Computed values

formula & symmetry & system & functional & remark & result \\
\hline
α-cristobalite SiO2(101) with 2.4 OSiMe3 and 2.4 OH per nm² & - & N atom (in C4H12N2Sn, which has no bond to the surface; bonded to 2 C and Sn; one of 2 alike) of reacted Sn(NMe2)4 (split into C4H12N2Sn (with no bond to the surface), C2H6N (on Si) and C3H9N (with CH3 from the slab, with no bond to the surface)), coverage 0.61 per nm² & HSE06 ΔSCF on r²SCAN+rVV10 geometries & its lab check passed, but had no case like this; one of several forms of this termination; other products may be lower & N 1s XPS peak position on a binding-energy scale zeroed at the adsorbate-free surface's vacuum level and calibrated with one measured line 401.89 eV \\
m-HfO2(-111) with surface hydroxyls present as bridging OH (2.3 nm⁻²) and terminal OH (2.3 nm⁻²) & - & reaction SiMe3(NMe2) → SiMe3* + NMe2* (with further changes of bonds; SiMe3(NMe2) = (dimethylamino)trimethylsilane), 1.31 nm² cell, gas at 10 Pa & transition-state theory on rev-vdW-DF2//r²SCAN+rVV10 & this method missed its lab check on sticking probabilities; a lower path may exist; other bonds change too; with estimated vibrations & log10 of the net turnover frequency in s⁻¹ at 150 °C, neglecting competing reactions -7.4; log10 of the net turnover frequency in s⁻¹ at 250 °C, neglecting competing reactions -6.6; log10 of the net turnover frequency in s⁻¹ at 350 °C, neglecting competing reactions -6.0; log10 of the net turnover frequency in s⁻¹ at 450 °C, neglecting competing reactions -5.6 \\
amorphous InGaZnO4 of low density (5.24 g/cm³) & - & Ga atom (bonded to 4 O; 2.69 Å from the defect) at interstitial H (charge -1; as a hydroxyl; nearest metals Zn at 2.5 Å, Ga at 2.7 Å, In at 2.9 Å, Ga at 3.3 Å and Ga at 3.6 Å) & HSE06 on r²SCAN geometries & such values missed their lab check; a learned potential made the glass; metals trap two of the electrons, and in HSE06 such forms are almost never as stable as charge +1; includes a lasting rearrangement of the glass & ⁷¹Ga NMR quadrupolar coupling parameter C_Q 16.8 MHz \\
a-Al2O3 functionalized with OH at 7.2 groups/nm² & - & O atom (bonded to H and Si, and to Al of the surface) of intact adsorbed SiMe3(OH), coverage 0.90 per nm² & r²SCAN on r²SCAN+rVV10 geometries & one small patch, and a learned potential made the glass; the surface is metastable, as it has a lower form & ground-state q_Bader(O) -1.51 e; QTAIM charge of O in the presence of the core hole, including the hole's charge -0.92 e; core-hole-induced increase in the adsorbate's Bader electron count (overestimates CT) 0.11 \\
bcc W(110)/H (12.3 atoms/nm²)/bcc W(110) interface & - & listed from the bottom up, close-packed rows parallel & LAK + Landauer transport & the same calculation in r2SCAN missed its lab check on sharp joins of pure metals; an idealized interface; a lower structure may exist & specific resistance 0.487 fΩ m²; mean electron reflection probability 25.3 %; area-normalized Landauer conductance 0.5200 ×10¹⁵ S/m² \\
diamond cubic Si & Fd-3m & interstitial Sc, net spin 1 μB at charge +2 and 2 μB at charge +1 & HISS & the spin is unsure; such values missed their lab check & emission FWHM at 0 K for electron capture in charge state +2 0.10 eV; emission bandwidth at 0 K for hole capture by a center of charge +1 0.10 eV \\
pristine ruthenium (0001) substrate & - & C atom (in C14H17Ru; bonded to 3 H and C) of the adsorbed product of the step Ru(EtCp)2 → C14H17Ru* + H* (Ru(EtCp)2 dissociates at a C-H bond of an ethyl's CH3), coverage 0.99 per nm² & r²SCAN ΔSCF on r²SCAN+rVV10 geometries & its lab check passed, but had no case like this; the product may have lower forms; the hole is probably overscreened in this small cell; a charge-transfer final state, so the main line may lie higher & C 1s BE (vs. EF, one-point calibration to experiment) 285.98 eV \\
Si3N4(0001) (β phase, clean surface) & - & gain peak (mostly the umbrella of CH3 bonded to C) in the infrared difference spectrum (after less before, reacting groups only, field normal to the surface, 20 cm-1 line width) of the step Hf(NEtMe)4 → Hf(NEtMe)3* + NEtMe*, 1.5 nm² cell & r²SCAN+rVV10 & not checked against measurements; the product may have lower forms & IR intensity increase ΔI per cell, as one line of the same peak height 28 km/mol \\